When Pnma SrRuO3(010) on Pm-3m NbRh3(100) is calculated with r2SCAN+rVV10, the work of separation is 4.61 J/m², the shortest distance across is 1.97 Å and the contact potential is -0.168 eV.
When Ni2Ge(100) [Pnma]/VB2(10-11) [P6/mmm] is calculated with r2SCAN+rVV10, the work of separation is 2.94 J/m², the shortest distance across is 1.95 Å and the contact potential is 0.00414 eV.